| crystal | space group | system | theory | result | experiment |
|---|---|---|---|---|---|
| W2Ag | Fmmm, No. 69 | - | EAM (force field) | Voigt–Reuss–Hill shear modulus 82.63 GPa; modulus of elasticity (Hill average) 218.2 GPa; VRH Poisson's ratio 0.321; polycrystalline P-wave velocity 4.472 km s⁻¹; polycrystalline shear wave velocity 2.299 km s⁻¹; Debye temperature derived from elastic moduli 299.1 K | - |
| MgZnO2 | P4/mmm | (110) surface, 12.7 Å film | HSE | calculated VBM–CBM gap 2.9 eV | Mg0.5Zn0.5O (alloy): band gap = 4.5 eV (film) |